Computed values

We ran r2SCAN on HSE06 geometries on the molybdenum–gallium complex (Mo_In–Ga_In) in bixbyite In2O3 (space group Ia-3, No. 206) (charge +1, spin 1, on the In site with 6 O at a mean 2.18 Å and the In site with 6 O at a mean 2.19 Å, about C1 symmetry, nucleus: In with 6 O at 2.12 to 2.25 Å, 3.32 Å from the atom with the most spin) (remark: the isotropic part lacks core polarization) and found that its Fermi contact hyperfine parameter a of ¹¹⁵In is 143 MHz and its ¹¹⁵In dipolar hyperfine coupling T (A∥ = A_iso + 2T) is 1.83 MHz.
When vanadium replacing gallium in InGaZnO4 (space group P2/m, No. 10) (Ga and Zn ordered in rows, charge 0, spin 1, about Cs symmetry, nucleus: In with 6 O at 2.16 to 2.23 Å, 3.64 Å from the atom with the most spin) is calculated with HSE06 (remark: the isotropic part lacks core polarization), the Fermi contact hyperfine parameter a of ¹¹⁵In is 18.8 MHz and the ¹¹⁵In dipolar hyperfine coupling T (A∥ = A_iso + 2T) is 0.83 MHz.
When the cadmium–cadmium complex (Cd_In–Cd_In) in zinc blende InP (charge -1, spin 1/2, about C2v symmetry, nucleus: In with 4 P at 2.54 to 2.57 Å, 4.88 Å from the atom with the most spin, mean of 4 alike) is calculated with r2SCAN on HSE06 geometries (remark: probably depends on the cell's size; the isotropic part lacks core polarization; in a test radical the isotropic part was over 25% off the all-electron value), the Fermi contact hyperfine parameter a of ¹¹⁵In is -28.9 MHz and the ¹¹⁵In dipolar hyperfine coupling T (A∥ = A_iso + 2T) is -0.85 MHz.